DFT results

Crystal & System & Theory & Remark & Result \\
\hline
one gallium atom replacing a host atom 4.0 Å beneath the (0001) face of ferromagnetic cobalt & - & BEEF-vdW on rescaled rev-vdW-DF2 geometries & the same calculation in rev-vdW-DF2 missed its lab check on pure metals & substitution energy (Ga taken from gaseous GaH3 minus 3/2 H2, Co returned to ferromagnetic solid Co) -1.62 eV \\
gas-phase reaction BMe2Cl → BMeCl + Me & - & a collision-limit estimate on CCSD(T)//PBE0-D3(BJ) & not checked against measurements & log10 of an upper bound on the high-pressure rate constant in s⁻¹ (200 °C) -28.9; log10 of an upper bound on the high-pressure rate constant in s⁻¹ (300 °C) -20.5; log10 of an upper bound on the high-pressure rate constant in s⁻¹ (400 °C) -14.7 \\
hexagonal CdSe & Ta$_\text{i}$ & HSE06 hybrid DFT & this charge state isn't settled & distance from the Ta atom to its nearest neighbour, Se (charge +4) 2.39 Å; distance from the Ta atom to its nearest neighbour, Se (charge +3) 2.72 Å; distance from the Ta atom to its nearest neighbour, Se (charge +2) 2.81 Å \\
bare Mo(110) surface & reaction MoO2Br2 → MoO2Br* + Br* at a full inhibitor layer of acetic acid (bound by AcOH → C2H3O* + O* + ½ H2; 3.9 per nm²), A = 1.54 nm² per cell & r2SCAN+rVV10 & not checked against measurements & reaction energy (from the separated reactants to the adsorbed products) -2.26 eV \\